compound  space group  case  method  remark  surface energy per unit area [J m-2]
LiY3Zn2  P-3m1  (10-11) surface  DFT (r2SCAN)  -  1.13
LiAlTiO4  P4322  (001) surface  DFT (r2SCAN)  may be polar  1.47
ThSi2-type gadolinium disilicide(107)  -  -  DFT (r2SCAN)  -  0.70
Ni15RhSi8O32(11-1)  P-1  -  r²SCAN+U  -  1.92
RbYBr4(130)  C2/c  -  r²SCAN+rVV10  perhaps lowered by a distortion  0.13
MgPt7(SO4)8(110)  P-1  -  DFT (r2SCAN)  may be polar  0.62
Ta9VO25(100)  I-4  -  DFT (r2SCAN)  -  1.16
ScZr2Sb(101)  P4_2/mmc  -  DFT (r2SCAN)  -  1.23
TbFe4Al8(211)  I4/mmm  -  DFT (r2SCAN)  -  1.89
La2AgIn8(112)  P4/mmm  -  DFT (r2SCAN)  -  0.69
Pd12AgBi3(113)  P4/mmm  -  DFT (r2SCAN)  -  1.16
Sr6P3N(0001)  R-3  -  DFT (r2SCAN)  -  0.64